DFT results

a mean-field microkinetic model on optB88-vdW//rev-vdW-DF2 (worse than guessing on published processes) gives thermal atomic layer deposition of Rh on Rh(111) from RhH(PF3)4 and HCHO, with RhH(PF3)4 dosed first (doses: 10 Pa for 2 s then 100 Pa for 10 s, with 5 s purges) (remark: this model missed its lab check; self-limited growth, with solid C favoured; the precursor alone deposits more if its residues can form a compound; growth that counts as self-limited may still rise with the dose) a net GPC (Rh, 200 °C) of 15 atoms/nm². a mean-field microkinetic model on optB88-vdW//rev-vdW-DF2 (worse than guessing on published processes) predicts that the Rh(CH2CHCH2)(CO)2/SiH2Cl2 thermal ALD process for RhSi on Si-terminated RhSi(011) (MnP type, b < a < c setting) (doses: 10 Pa for 2 s then 100 Pa for 10 s, with 5 s purges) (remark: this model missed its lab check; growth from the precursor alone may be false; the model has no sink for the precursor's carbon, so any that stays limits growth; some by-products' volatility is assumed; no growth of RhSi, with solid C favoured; that may be false, as this functional puts deposition too far uphill) has a net GPC (Rh, 100 °C) of 0.00 atoms/nm² and a net GPC (Si, 100 °C) of 0.00 atoms/nm².